Computed values

crystal; symmetry; case; method; result
NaGaSb₄; Pnma; -; r²SCAN+rVV10; "mass density 5.33 g cm⁻³; energy relative to the most stable decomposition products 2 meV atom⁻¹; cohesive energy per atom 2.77 eV/atom"
(101̄4)-oriented TiNbCN surface; R3m; -; r²SCAN; surface energy 1.6 J m⁻²
MoTc₂Si; P4/mmm; -; GGA-PBEsol; formation enthalpy -0.3 eV/atom
Nb3Sb; Pm-3n; -; r²SCAN; K_0 181 GPa
(116)-oriented Zn₂GeP₂Te surface; I4̄m2; -; r²SCAN+rVV10; surface energy 0.7 J m⁻²
CdBe5Se6; P-4m2; (116) surface; r²SCAN; surface energy 0.5 J m⁻²
Ca₇Bi₃O₂; Cmmm; -; r²SCAN+rVV10; net magnetization 0.0 Bohr magnetons per atom
Fe₈Co₇Ni; P4/mmm; -; r²SCAN; mean atomic volume 11 Å3/atom